{"formula": "CpH adsorbed on Si-terminated PtSi(011) (axes b < a < c)", "xc": "rev-vdW-DF2", "ΔE_ZPE upon adsorption [eV]": 0.07, "total net Bader charge summed over the adsorbate atoms [e]": -1.06, "ΔΦ upon adsorption (1 adsorbate per 1.58 nm²) [eV]": -0.46, "highest-frequency harmonic mode of the adsorbate [cm-1]": 3110}
{"formula": "bare C54-TiSi2(001)", "case": "reaction MoCl5 → MoCl5* (between the inhibitors) at a full inhibitor layer of butylphosphonic acid (bound by BuPO3H2 → PC4H10O3* + H*; 3.8 per nm²), 1.57 nm² cell", "xc": "optB88-vdW//r2SCAN+rVV10", "remark": "not checked against measurements; the slab has a lower form", "reaction energy from the separated reactants to the adsorbed products [eV]": -1.69}
{"formula": "self-trapped holes (a peroxide at charge +2) in amorphous InGaZnO4 (cooled at 3 K/ps)", "case": "on atoms within a few Å of an O site at the top of the valence band, originally bonded to Ga at 1.82 Å, Zn at 1.98 Å, Zn at 2.02 Å, Zn at 2.11 Å", "xc": "HISS", "remark": "a learned potential made the glass; not checked against measurements, and a related check on crystals missed; one site in one model", "trap depth E_c − E_t (0/+2) [eV]": 2.15, "trap level E_t − E_v (0/+2) [eV]": 1.34}
{"formula": "[Fe(CN)4(H2O)2]− in water", "case": "octahedral, doublet, ligand bound by 4 C; ligand, in any protonation state: cyanide", "xc": "B3LYP-D4/C-PCM with no outer waters", "max. harmonic vib. freq. [cm-1]": 3811}
{"formula": "amorphous In-Ga-Zn oxide (In:Ga:Zn = 1:3:2)", "case": "O atom (bonded to 2 Ga and 2 Zn; 3.59 Å from the defect) at an O vacancy (charge +2; the missing O was bonded to 1 In and 3 Ga; nearest metals Ga at 2.2 Å, In at 2.3 Å, Ga at 2.5 Å, Ga at 2.6 Å and Ga at 3.0 Å)", "xc": "r²SCAN", "remark": "not checked against measurements; a learned potential made the glass; without the cell's charged background, about 0.2 eV higher per unit of positive charge; with the core hole its sign may differ", "initial-state oxygen 1s core-electron binding energy minus its mean value in the film without defects [eV]": 0.74, "initial-state ΔBE(O 1s) vs. the same atom without the defect [eV]": -0.03}
{"formula": "iPrOH adsorbed on bare Mo(110)", "case": "non-dissociative adsorption, θ = 0.89 nm⁻²", "xc": "rev-vdW-DF2", "remark": "the same calculation in r2SCAN+rVV10 missed its lab check", "adsorption energy (negative if bound) [eV]": -1.03}
{"formula": "decomposition of surface-bound SiCl2(CH3)2 to surface-bound SiCl(CH3)2 and chlorine adatom on Ir(111)", "xc": "rev-vdW-DF2", "remark": "this method missed its lab check", "energy barrier for the surface reaction from the adsorbed initial state [eV]": 0.49, "transition-state energy referenced to the vapour-phase reactant [eV]": -0.08}
{"formula": "the asymmetric 33.6° grain boundary (-2 -13 5)/(-3 -3 2) (Σ33) in fcc Au", "xc": "LAK + Landauer transport", "remark": "the same calculation in r2SCAN missed its lab check; a form of nearly equal energy has another resistance", "specific resistance [fΩ m²]": 0.273, "1 − T̄ for electrons incident from the (-2 -13 5) grain (T̄ = mean transmission probability) [%]": 20.5, "1 − T̄ for electrons incident from the (-3 -3 2) grain (T̄ = mean transmission probability) [%]": 18.0, "Landauer G/A [×10¹⁵ S/m²]": 0.7051}
{"formula": "clean monoclinic HfO2(-111) slab", "case": "surface O atom (bonded to O and 3 Hf; 2.2 Å below the adsorbate-free surface's top heavy atom) beside reacted F2 (split into 2 × F (on Hf)), surface concentration Γ = 0.76 nm⁻²", "xc": "r2SCAN ΔSCF on r2SCAN+rVV10 geometries", "remark": "its lab check passed, but had no case like this; other products may be lower; less sure, as electrons probably drifted into a level that the hole pulls down", "O 1s core-electron binding energy (CEBE) from the adsorbate-free substrate's vacuum level on a scale anchored to one measured line [eV]": 537.94, "O 1s binding energy shift relative to the substrate peak [eV]": 2.45, "final-state (screening) contribution to the O 1s binding energy shift from the substrate line [eV]": 0.26}
{"formula": "pre-reactive complex for gas-phase ligand exchange between SiH3N(CH3)2 and AlI3 to form SiH2IN(CH3)2 and AlHI2", "case": "total electron spin 0", "xc": "ωB97X-D3(BJ)", "ΔS with respect to the free reactants at 298 K and 1 bar [J/(mol K)]": -189.0, "additional inter-reactant N–Al bond distance [Å]": 1.99, "N-Al MBO (additional reactant–reactant bond)": 0.63, "sum of Hirshfeld charges on the atoms of the first reactant [e]": 0.27}
{"formula": "the gas-phase dissociative ionization e⁻ + AlCl2(NMe2) → AlCl2⁺ + NMe2 + 2 e⁻", "xc": "ωB97M-V//ωB97X-D3(BJ)", "remark": "not checked against measurements", "thermodynamic threshold (T = 0 K) [eV]": 11.78}
{"formula": "amorphous Si3N4, surface groups: 4.3 NH2/nm² + 4.3 NH/nm²", "case": "reaction [CH3O3S]* + HfCl4 → Cl* + [CH3O3S]HfCl3 at a full inhibitor layer of methanesulfonic acid (bound by MeSO3H + NH2* → CH3SO3* + NH3; 3.4 per nm²), A = 1.16 nm² per cell", "xc": "optB88-vdW//r2SCAN+rVV10", "remark": "not checked against measurements; from a constrained structure, not a true saddle; its edge-sharing tetrahedra may be unusually reactive; one patch of a glass that a learned potential made; the slab has a lower form", "apparent barrier (transition state vs. separated reactants) [eV]": 0.59, "energy barrier with respect to the adsorbed state [eV]": 1.95}
{"formula": "hydroxylated α-Al2O3(0001) surface with 15.3 bridging OH groups per nm²", "case": "C atom (bonded to 3 H and C; one of 3 alike) of intact adsorbed GaEt3, surface concentration Γ = 0.73 nm⁻²", "xc": "PBEsol ΔSCF on r2SCAN+rVV10 geometries", "remark": "not checked against measurements", "C 1s binding energy shift relative to C bonded to 3 H and C in gas-phase GaEt3 [eV]": -1.48}
{"formula": "decomposition of surface-bound CHC(O)CF(O)O to surface-bound CHC(O)CFO and oxygen adatom on Cu(111)", "xc": "optB88-vdW//rev-vdW-DF2", "remark": "not checked against measurements", "ΔE_rxn (species adsorbed separately) [eV]": -0.55}
{"formula": "anatase TiO2:Zr (1 Zr_Ti per 8 f.u.)", "case": "pseudomorphic (001) layer, equibiaxial strain +2%, crystal symmetry P2", "xc": "r2SCAN+rVV10", "remark": "not checked against measurements", "strain energy E_strain relative to the zero-stress cell [meV per formula unit]": 24.6, "average in-plane stress (tensile positive) [GPa]": 5.3}
{"formula": "clean Si0.5Ge0.5(001)-2×1, strained to the lattice of Si (−2.0%)", "case": "reaction SiH2Cl2(g) → SiHCl2* + H* (dissociative adsorption) at the two atoms of one dimer (bare Si and bare Si), 2.36 nm² cell", "xc": "RPBE//r2SCAN+rVV10", "remark": "r2SCAN+rVV10 missed its lab check on barriers; one random arrangement of the alloy", "activation energy with respect to the adsorbed reactant [eV]": 0.24, "apparent activation energy (TS relative to the separated reactants) [eV]": 0.45, "energy barrier of the reverse step [eV]": 1.97, "overall energy barrier (largest rise from any state to a later one) [eV]": 0.45}
{"formula": "dissociation of adsorbed Ir(CH2CHCH2) into adsorbed Ir(CH2CHCH) and an adsorbed H atom on Si-terminated IrSi(011) (axes b < a < c)", "xc": "harmonic transition-state theory on RPBE//rev-vdW-DF2", "remark": "the barrier may be too low, as DFT didn't follow the whole path", "log10 k_f(200 °C) in s⁻¹": -3.5, "log10 k_f(300 °C) in s⁻¹": -0.7, "log10 k_f(400 °C) in s⁻¹": 1.2, "300 °C reverse rate constant per site at unit coverages, log10(k/s⁻¹)": 6.8}
{"formula": "silicon-doped tetragonal-phase HfO2 (P42/nmc), doping level 6.25% of cation sites", "case": "epitaxially strained to the (111) plane of the polar phase at -2% biaxial strain, in its own lowest-energy orientation, single Hf30Si2O64 SQS", "xc": "r2SCAN+rVV10", "remark": "the tetragonal cell is distorted, and is tetragonal only on average", "average QTAIM atomic charge of Si [e]": 3.31, "average QTAIM atomic charge of Hf [e]": 2.73, "average QTAIM atomic charge of O [e]": -1.38}
{"formula": "model Ru native oxide: disordered RuO2 overlayer on Ru(0001), 3.8 OH per nm²", "case": "reaction O-H* + Hf(NMe2)4 → O-Hf(NMe2)3* + HNMe2 (Hf(NMe2)4 = tetrakis(dimethylamido)hafnium) at a full inhibitor layer of (dimethylamino)trimethylsilane (bound by SiMe3(NMe2) + H* → SiC3H9* + C2H7N; 2.5 per nm²), A = 1.57 nm² per cell", "xc": "optB88-vdW//r2SCAN+rVV10", "remark": "not checked against measurements; a surface atom is drawn up, over an unknown barrier; its electronic state is in doubt; one patch of a glass that a learned potential made; the top may be a constrained point on the way into the layer", "apparent barrier (transition state vs. separated reactants) [eV]": 0.14, "transition-state energy difference between the inhibited and uninhibited surfaces (inhibited − uninhibited, each at its best site) [eV]": 3.36}
{"formula": "diffusion of the W vacancy along the coincidence interface of tetragonal WSi2(110) with Ti-terminated TiN(111)", "case": "surface cell ratio 4:9, misorientation 0.2°, ε1 = 1.2% and ε2 = 0.4% in TiN", "xc": "GGA-PBEsol", "remark": "the same calculation in r2SCAN missed its lab check; an idealized interface", "migration barrier along [-111] [eV]": 4.08, "E_a for in-plane migration perpendicular to [-111] [eV]": 4.08, "minimum migration barrier over directions, relative to the bulk value [eV]": -1.95, "migration barrier in the easiest direction minus the bulk's, plus the segregation energy [eV]": -3.57}
{"formula": "aqueous equilibrium C2H10N2²⁺ ⇌ C2H9N2⁺ + H⁺", "case": "ligand, in any protonation state: ethylenediamine", "xc": "PBE0-D3(BJ)/SMD//B3LYP-D4 with 12 explicit outer waters", "remark": "the method's mean absolute error on like measurements is 1.6 log units; a structure keeps a stray imaginary mode", "acid ionization constant (pK_a) at 25 °C": 6.2}
{"formula": "wurtzite BeO", "case": "C substituting for O adjacent to an O monovacancy, most stable configuration on the diffusion path", "xc": "HSE", "remark": "a rival form or path lies close; not checked against measurements", "relaxation volume ΔV_rel of the 0 charge state [Å3]": 9.7}
{"formula": "SiF3CH3* → CH3* + SiF3* reaction on nickel-terminated δ-Ni2Si(100) (axes b < a < c)", "xc": "harmonic transition-state theory on optB88-vdW//rev-vdW-DF2", "remark": "the same calculation in rev-vdW-DF2 missed its lab check on barriers", "log10 k_f(200 °C) in s⁻¹": 3.0, "log10 k_f(300 °C) in s⁻¹": 4.5, "log10 k_f(400 °C) in s⁻¹": 5.5, "300 °C reverse rate constant per site at unit coverages, log10(k/s⁻¹)": 4.5, "common logarithm of the reaction probability per molecule striking the surface from the gas at 300 °C": -7.2}
{"formula": "pseudomorphic Al0.25Ga0.75N on GaN(0001)", "case": "Al atom (bonded to 4 N at 1.89 to 1.91 Å; 3.4 Å from the defect's centre; 4.2 Å into the Al0.25Ga0.75N from the interface at the Ga face (0001) of GaN) at interstitial H (charge +1; 5.4 Å into the Al0.25Ga0.75N from the interface at the Ga face (0001) of GaN) in a stack", "xc": "HSE06 ΔSCF", "remark": "atoms' shifts narrowly missed their lab check; one small model of the interface; the alloy is an ordered stand-in; the frozen core made Al's shifts 12% off in test molecules", "Al 2p BE shift (reference: mean line position inside defect-free Al0.25Ga0.75N) [eV]": 0.41}